Simulation summary

| Crystal | Symmetry | Theory | (ρλ)_max (worst transport axis) [×10⁻¹⁶ Ω m²] | Spin polarization of the current [%] |
|---|---|---|---|---|
| Cr5Si3B | P63/mcm | r²SCAN | 25.4 | -23 |